According to r2SCAN+rVV10, the reaction Si-O + H2O → Si-OH + H-O of one molecule with one Si-O bond in TiSi$_{2}$O$_{6}$ with an amorphous structure (product structure for a typical bond of length 1.61 Å, where the Si under attack has 4 O neighbors and the departing O has 1 Si and 1 Ti, at 139° to the bond) (remark: a learned potential made the glass; other bonds change too; the attacked bond doesn't fully break) has a Si–O distance for the scissile bond (attacked to departing atom) of 1.81 Å, a distance between the attacked Si and the O of the molecule of 1.78 Å, an interatomic distance between the reacting molecule's O and the migrating H of 3.15 Å and a distance of the transferred hydrogen atom from the leaving oxygen atom of 0.98 Å.

At the r2SCAN+rVV10 level, the reaction Si-O + CH3OH → Si-OCH3 + H-O of one molecule with one Si-O bond in a-SiO$_{2}$ with OH:Si = 1:6 (Si$_{36}$O$_{75}$H$_{6}$ cell) (in the cleavage product of an individual 1.63 Å Si–O bond chosen for a low-lying transition state, target Si bearing 4 O, departing O shared by 2 Si, bridging angle 138°) (remark: the glass is a bond-switching model) shows a Si–O distance for the scissile bond (attacked to departing atom) of 2.61 Å, a distance between the attacked Si and the O of the molecule of 1.64 Å, an interatomic distance between the reacting molecule's O and the migrating H of 1.63 Å and a distance of the transferred hydrogen atom from the leaving oxygen atom of 0.99 Å.

At the r2SCAN+rVV10 level, the reaction Si-O + NH3 → Si-NH2 + H-O of one molecule with one Si-O bond in ZrSiO$_{4}$ with an amorphous structure (at one 1.68 Å bond picked for a low product, with the attacked Si bonded to 4 O, and the leaving O to 1 Si and 2 Zr at angles of 101° and 129° to the bond, with the molecule beside it, before it reacts) (remark: a learned potential made the glass; other bonds change too) shows a Si–O distance for the scissile bond (attacked to departing atom) of 1.66 Å, a distance between the attacked Si and the N of the molecule of 3.44 Å, an interatomic distance between the reacting molecule's N and the migrating H of 1.03 Å and a distance of the transferred hydrogen atom from the leaving oxygen atom of 4.90 Å.

According to r2SCAN+rVV10, the reaction Si-O + H2 → Si-H + H-O of one molecule with one Si-O bond in Zn$_{2}$SiO$_{4}$ with an amorphous structure (product, representative 1.6 Å bond, attacked Si with 4 O neighbours, leaving O with 1 Si + 2 Zn neighbours at 96° and 149° to the bond) (remark: a learned potential made the glass; other bonds change too; reducing the cations instead may be far more favourable; the attacked bond doesn't fully break) has a Si–O distance for the scissile bond (attacked to departing atom) of 1.73 Å, a Si(attacked)–H(attacking, from the molecule) distance of 1.52 Å, a distance between the attacking H of the molecule and the transferred H of 2.81 Å and a distance of the transferred hydrogen atom from the leaving oxygen atom of 0.99 Å.